r²SCAN ΔSCF on r²SCAN+rVV10 geometries run on F-terminated amorphous HfO2 (6.7 F nm⁻²), surface Hf atom (bonded to 5 O and F, and to F of the adsorbate; 3.3 Å below the adsorbate-free surface's top heavy atom) beside intact adsorbed MoF6, adsorbed at a surface density of 0.84 × 10¹⁴ per cm² (remark: its lab check passed, but had no case like this; one small patch, and a learned potential made the glass; the surface is metastable, as it has a lower form; a bond of the surface opens; less sure for a transition metal in a compound) finished: core-level Hf 4f7/2 binding-energy shift (relative to the substrate's own line) = 0.52 eV, initial-state part of the Hf 4f7/2 shift (relative to the substrate's own line) = 0.39 eV, final-state (screening) part of the Hf 4f7/2 shift (relative to the substrate's own line) = 0.13 eV